compound	space group	method	lowest zone-center optical phonon frequency (negative if imaginary) [cm⁻¹]
CdZnPbO4	No. 51	MACE-MPA-0+D3(BJ) (machine-learned potential)	46.86
Hf2ZrSe3Te3	P3m1	PBE+D3(BJ)	20.68